{"compound": "Zn₂SeS", "space_group": "P4̄m2", "method": "WC", "remark": "doubtful: it includes the strain energy of another functional's geometry", "energy of mixing from ZnS and ZnSe in the F-43m structure [meV/atom]": 9.679}
{"compound": "Zn₄SeS₃", "space_group": "P4̄3m", "method": "revPBE", "energy of mixing from ZnS and ZnSe in the F-43m structure [meV/atom]": 8.134}